{"formula": "(111) face of bare nickel", "case": "ordered monolayer of the sulfonic acid C4H10O3S (R-SO3H → RSO3* + ½ H2, R = butyl), packing density 4.81 molecules/nm², 1 per supercell", "xc": "r²SCAN+rVV10 on rev-vdW-DF2 geometries", "remark": "not checked against measurements; uncertain by about 0.2 μB", "change in spin moment of the ferromagnetic slab upon adsorption [μB per molecule]": 0.1}